Calculated properties

Formula	Symmetry	System	Method	Remark	Result
SiH2CH3_ads on platinum (111)	-	-	optB88-vdW//rev-vdW-DF2	the same calculation in rev-vdW-DF2 missed its lab check	ΔE_f (vs. CH4(g), SiH4(g), H2(g)) -1.17 eV
HCOO adsorbed on Ir(111) precovered with 7.8 CO per nm²	-	1.03 nm² cell	rev-vdW-DF2	-	Bader net charge Q_ads -0.48 e; work function shift upon adsorption -0.30 eV; highest adsorbate normal-mode frequency (harmonic approximation) 2977 1/cm
GeH4 on hydroxylated monoclinic HfO2(001) with 7.6 bridging OH per nm²	-	intact molecule, surface coverage 0.95 nm^-2	r2SCAN+rVV10	-	min. d(H–Hf), adsorbate H to surface Hf 2.70 Å; largest change in Ge-H bond length on adsorption 0.017 Å
Ge substituted for the threefold-coordinated Al of a dangling bond backed by three N, near the interface of Si3N4 with the polar faces of Al0.25Ga0.75N	-	site in Al0.25Ga0.75N, distance to interface 1 = 0.7 Å, Al0.25Ga0.75N(0001) metal face next to Si3N4	HISS	one site in one model; the defect moves or rebonds away from this site; the same calculation in HSE06 missed its lab check	defect transition level (+2/+1) above E_V of Al0.25Ga0.75N 1.74 eV
amorphous SiO2 with 1.4 free OH groups per nm²	-	one impact of a neutral 5 eV Cl atom, impacting along the normal, with in-plane distances of 0.34 Å from O (0.6 Å below the surface top) and 1.46 Å from Si (1.2 Å below the surface top), at 0 K	RPBE on r2SCAN geometries	not checked against measurements; one trajectory, not a mean; a learned potential made the glass	permanent energy change from the Cl impact (relaxed slab with the Cl and any ejected species at rest, vs. untouched slab and free projectile) -0.21 eV
SiO2/Si3N4 interface	-	O vacancy (charge 0; 0.3 Å into the amorphous Si3N4 from the interface; nearest its centre are Si at 1.2 Å, Si at 1.5 Å and O at 2.0 Å) in a stack	PBEsol on HSE06 geometries	atoms' shifts narrowly missed their lab check; one small model of the interface	defect-induced Si 2p core-level binding energy shift (initial-state approximation, single atom at 3.5 Å from the defect centre, highest-valued of 3 groups there) 0.07 eV; initial-state contribution to the defect-induced N 1s binding-energy shift of an atom 3.5 Å from the defect's center -0.03 eV; initial-state contribution to the defect-induced Si 2p binding-energy shift of an atom 3.6 Å from the defect's center 0.14 eV; initial-state contribution to the defect-induced Si 2p binding-energy shift of an atom 3.7 Å from the defect's center -0.07 eV; initial-state contribution to the defect-induced O 1s binding-energy shift of an atom 3.7 Å from the defect's center -0.02 eV
polar orthorhombic HfO2 (space group Pca2_1) with 3.12% of the cations replaced by Mg and 3.12% by W	-	zero external stress, single Hf30MgWO64 SQS cell, lowest-lying free (unconstrained) switching path found, 32-f.u. cell	HSE06 on r2SCAN+rVV10 geometries	not checked against measurements	energy barrier for polarization reversal 66.2 meV per formula unit
low-density amorphous InGaZnO4 (5.24 g/cm³)	-	O atom (of a hydroxyl; neighbours Zn at 2.12 Å (which has 4 O), In at 2.29 Å (5 O), In at 2.60 Å (6 O); H at 0.986 Å; 0.99 Å from the defect) at interstitial H (charge +1; as a hydroxyl; nearest metals Zn at 2.6 Å, Zn at 2.6 Å, In at 2.8 Å, In at 2.9 Å and Ga at 3.2 Å)	LAK with a full core hole on r2SCAN geometries	such values missed their lab check; a learned potential made the glass	O K-edge absorption onset shift relative to the same atom without the defect 1.59 eV; change in oxygen K-edge X-ray absorption centroid energy from that of the same atom without the defect 0.78 eV
cubic yttrium(III) oxide	Ia-3	Si incorporated on the Y sublattice complexed with Ca incorporated on the Y sublattice, charge 0, C1 symmetry, local vibrational mode: the highest of 4, mainly a stretch of O-Si	PBEsol at r2SCAN's lattice	its lab check passed, but had no case like this	harmonic wavenumber 779 1/cm
amorphous In-Ga-Zn-O (In:Ga:Zn = 4:1:1)	-	O atom (bonded to 2 In, 1 Ga and 1 Zn; 3.98 Å from the defect) at an O vacancy holding one H (charge -1; as H on metal; the missing O was bonded to 4 In; nearest metals In at 1.8 Å, In at 2.1 Å, In at 2.5 Å, In at 2.5 Å and Ga at 3.4 Å)	r2SCAN	such values missed their lab check; a learned potential made the glass; it may ionize in a larger cell; metals trap two of the electrons, and in HSE06 such forms are almost never as stable as charge +1	¹⁷O QCC (C_Q) 3.44 MHz; η (EFG) 0.46
TiSi2 (titanium disilicide)	Fddd	free-standing (001) nanofilm (thickness 1.07 nm), a < b < c, 5 atomic layers thick, ordered Cl adlayer on the top surface at 5.1 atoms/nm²	r2SCAN	not checked against measurements; for the clean film: magnetic here, unlike the bulk, perhaps spuriously	[E(slab + n Cl) − E(slab) − (n/2) E(Cl2)]/n without ZPE -2.75 eV
cassiterite (stannic oxide)	-	Au incorporated on the Sn sublattice, overall spin moment 1 μB when the defect charge is 0, 2 μB when it is -1	r2SCAN	the spin is unsure; one charge would lose its carrier to a band	total mass-weighted distortion ΔQ (0/-1) 1.68 amu^½ Å; maximum ionic displacement between the 0 and -1 charge states 0.13 Å
interstitial F in a non-crystalline In-Ga-Zn mixed oxide (In:Ga:Zn = 1:4:1 by moles of metal)	-	-	r2SCAN	a learned potential made the glass; not checked against measurements; a lower hop is often missed; one hop doesn't show how mobile it is	σ(E_a) over sites, lowest single hop of F, q = -1 0.43 eV
reactant complex of the gas-phase ligand exchange SiH2(CH3)(N(CH3)2) + Al(CH3)3 → SiH(CH3)2(N(CH3)2) + AlH(CH3)2	-	S = 0	PBE0-D3(BJ)//ωB97X-D3(BJ)	not checked against measurements	enthalpy relative to the separated reactants at 298 K -96.0 kJ/mol
the reaction HfCpCl3* → HfCpCl2* + Cl* on Si-terminated HfSi(210) (axes b < c < a)	-	-	RPBE//rev-vdW-DF2	-	forward activation barrier from the adsorbed reactant 0.53 eV; E_TS − E(gas-phase reactant) 0.06 eV
hexagonal boron nitride	-	B-on-N antisite complexed with a B-on-N antisite, at the measured lattice, charge -1, spin 1/2, about Cs symmetry, nucleus: B with 3 N at 1.45 to 1.47 Å, 3.1 Å from the atom with the most spin, mean of 2 alike	HSE06	in a test radical the isotropic part was over 25% off the all-electron value	principal ¹¹B hyperfine coupling constant of smallest magnitude 0.26 MHz; principal ¹¹B hyperfine coupling constant with the second-largest absolute value -0.67 MHz; ¹¹B principal hyperfine component A_zz (largest in magnitude) 2.30 MHz; core-polarization contribution to the ¹¹B isotropic hyperfine coupling constant -1.56 MHz
Zr2Al2O7 (amorphous)	-	one triplet O2 molecule, in the limiting constriction of one cell, whose centre lies 1.18 Å from the nearest atom of the undistorted network, shortest contact 1.89 Å for O···Al	rev-vdW-DF2 on r2SCAN+rVV10 geometries	not checked against measurements; a learned potential made the glass; bonds of the glass change; the search can miss sites where the gas takes an electron or reacts; for the intact gas, which may also react with the glass; the gas is partly an ion, which semilocal DFT favours; some of the gas's spin passes to the glass; a lower path may be missing	permeation barrier (highest point on the lowest-barrier path through the glass, relative to the free gas) 5.03 eV; E_a for diffusion (highest transition state on the easiest route through the glass vs. the most stable site) 3.31 eV
Al7BN8	Cm	Cd incorporated on the Al sublattice, ordered alloy, 4-fold N-coordinated 4b site, mean host bond length 1.90 Å, pure-element chemical potentials	r2SCAN with HSE06 band edges	not checked against measurements	ΔH_f (E_F = E_VBM + E_g/2) 4.81 eV; energetically most favorable charge state, Fermi level halfway between VBM and CBM -1 e
monoclinic Hf0.5Zr0.5O2, space group P21/c, with Al on 9.38% and V on 9.38% of cation sites	-	zero pressure, one Hf13Zr13Al3V3O64 SQS	r2SCAN+rVV10	not checked against measurements	min(a_pc, b_pc, c_pc) 5.061 Å; second-longest pseudocubic lattice parameter 5.074 Å; longest pseudocubic axis 5.340 Å
amorphous In-Ga-Zn oxide (In:Ga:Zn = 3:2:1)	-	In atom (bonded to 5 O and 1 H; to 6 O without the defect; 2.31 Å from the defect) at an O vacancy holding one H (charge +1; as H on metal; the missing O was bonded to 4 In; nearest metals In at 2.0 Å, In at 2.2 Å, In at 2.2 Å, In at 2.3 Å and Ga at 3.3 Å)	r2SCAN	not checked against measurements; a learned potential made the glass; without the cell's charged background, about 0.2 eV higher per unit of positive charge; with the core hole its sign may differ	initial-state chemical shift of the In 1s binding energy from its mean in the defect-free film 0.49 eV; initial-state In 1s core-level binding energy shift relative to the same atom in the defect-free structure 0.39 eV
amorphous Al2O3/amorphous InGaZnO4 heterostructure	-	Ga atom (bonded to 4 O at 1.82 to 1.87 Å; 1.8 Å from the defect's centre; 2.5 Å into the amorphous InGaZnO4 from the interface) at an O vacancy (charge +2; 3.9 Å into the amorphous InGaZnO4 from the interface) in a stack	HSE06 ΔSCF	atoms' shifts narrowly missed their lab check; one small model of the interface; includes a wider rearrangement of the stack; an unsure alignment	defect-induced shift in the Ga 2p binding energy of the same atom 0.03 eV
the reaction MoHCp2* → MoCp2* + H* on Si-terminated hexagonal MoSi2(10-11)	-	-	optB88-vdW//rev-vdW-DF2	this method puts whole depositions too far uphill; the surface itself rearranges	reaction energy for separately adsorbed reactants and products -0.78 eV
wurtzite gallium(III) nitride	-	Zn incorporated on the Ga sublattice complexed with Ca incorporated on the Ga sublattice, charge -1, spin 1/2, about Cs symmetry, nucleus: Ga with 4 N at 1.91 to 1.96 Å, 3.42 Å from the atom with the most spin, mean of 2 alike	HSE06	the isotropic part lacks core polarization	gallium-69 contact hyperfine constant -6.80 MHz; anisotropic part (A∥ − a_iso)/2 of the ⁶⁹Ga hyperfine interaction 0.42 MHz
a-In2O3	-	O atom (bonded to 4 In; to 3 In without the defect; 3.42 Å from the defect) at an O vacancy (charge +2; the missing O was bonded to 3 In; nearest metals In at 2.1 Å, In at 2.2 Å, In at 2.4 Å, In at 2.8 Å and In at 3.3 Å)	r2SCAN	such values missed their lab check; a learned potential made the glass	¹⁷O QCC (C_Q) 3.12 MHz; η (EFG) 0.38
wurtzite ZnO	P63mc	Ir on Zn's site, net spin 2 μB at charge +1 and 3 μB at charge 0	r2SCAN	one charge would lose its carrier to a band; one vibration describes it poorly; such values missed their lab check	Huang–Rhys factor in charge state +1, starting from the geometry of charge state 0 28; ħω_eff, charge state q = +1, along the +1/0 configuration coordinate 30 meV; ħω_eff, charge state q = 0, along the +1/0 configuration coordinate 25 meV; emission linewidth at 0 K for hole capture by the 0 charge state 0.29 eV
GeH(OH)2-GeH3 as a germanium cluster model, Ge-Ge bond oxidized by H2O2(aq) with HCl(aq)	-	+3 explicit H2O, [preassociated etchant] = 1 M, stepwise oxidation	ωB97M-V/SMD//B3LYP-D4	this method missed its lab check; B3LYP-D4 and ωB97M-V disagree, so the saddle may be misplaced; probably too high, as this functional overestimates saddles with a long O-O bond; ωB97M-V's barriers for Ge and SiGe are far above those from measured etch rates	Gibbs free energy barrier at 25 °C (largest rise from the reactants or any preceding minimum) 141.0 kJ/mol; lg(k/s⁻¹) per bond from Eyring theory at 25 °C and c(preassociated etchant) = 1 mol/L -11.9
hydroxylated α-Al2O3(0001) with a bridging OH density of 15.3 nm⁻²	-	band of the bend of OH bonded to two Al (the higher in wavenumber of 2 such; 5 modes per cell) at the reacting site before the step O-H* + Ru(EtCp)2 → O-Ru(EtCp)* + EtCpH, lateral cell size 1.4 nm²	r2SCAN+rVV10	such values missed their lab check in r2SCAN+rVV10	minimum harmonic wavenumber among the band's modes 901 1/cm; harmonic frequency ω of the band's highest-frequency mode 963 1/cm
unsupported 6-cation-layer (001) slab cleaved from ferroelectric o-ZrO2 (Pca21)	-	polar c axis, 1×2 cell, 2 OH⁻ on the P+ face and 2 H⁺ on the P− face, 2 Lu_Zr + 1 V_O per 53 Å² cell, Lu in the outermost cation layer of the P− face	LDA on r2SCAN+rVV10 geometries	not checked against measurements; sensitive to the arrangement of H	ΔE_vac(doped) − ΔE_vac(undoped) with ΔE_vac taken as positive minus negative polar face -0.78 eV
Mo(110) with a (2×1) half-layer of O in threefold hollows	-	band of the torsion of CH3 bonded to N (one mode per cell) at the reacting site after the step SiMe3(NMe2) → SiMe3* + NMe2*, lateral cell size 1.1 nm²	r2SCAN+rVV10	the product may have lower forms	relative contribution of the named vibration to the band 46 %
V on Ta's site in amorphous Ta40W35Si25	-	mean over sites	r2SCAN	not checked against measurements; a learned potential made the glass; only 2 sites gave a value	E_sub with μ_V and μ_Ta set to the bulk elements 0.01 eV
the aqueous cleavage of the Si-O bond of Si(OH)3-OSi(OH)3 (a cluster model of SiO2) by HF	-	6 further explicit waters, etchant at 1 mol/L, associative path	ωB97M-V/SMD//B3LYP-D4	this method missed its lab check; the change with temperature is unreliable	Gibbs free energy barrier at 80 °C (largest rise from the reactants or any preceding minimum) 58.4 kJ/mol; common logarithm of the transition-state theory (TST) rate per bond per second in 1 molar etchant at 80 °C 4.2
F at the Σ7 (0001) twist boundary in hexagonal close-packed Ru	-	segregation site: most open Ru, boundary area per solute atom = 1.33 nm²	r2SCAN	this method missed its lab check	impurity segregation energy with respect to the substitutional position in bulk Ru (negative = attractive) -1.61 eV